1. CoAg intermetallic (space group R-3m, #166), +1.6% biaxial (0001) strain at constant perpendicular cell length: HSE06 hybrid DFT (remark: doubtful: the cells may be in different spin or electronic states, so their differences needn't come from the stated change) net spin moment 0.97 μB/atom
2. vanadium germanide VGe<sub>2</sub> (space group Fddd, #70): DFT-LDA (remark: doubtful: it includes the strain energy of another functional's geometry) E<sub>f</sub> -0.19 eV per atom
3. Co2NiRuAl4 (space group Pmm2): r2SCAN meta-GGA longitudinal wave velocity of the polycrystalline aggregate 7.319 km/s, transverse sound velocity v<sub>t</sub> of the polycrystalline aggregate 4.313 km/s, Debye temperature Θ<sub>D</sub> from the average sound velocity 622.2 K
4. hafnium cobalt boride Hf<sub>2</sub>Co<sub>6</sub>B (space group Fm-3m, #225), +1.5% equibiaxial strain in (001): PBEsol+DMFT calculated E<sub>g</sub> 0.00 eV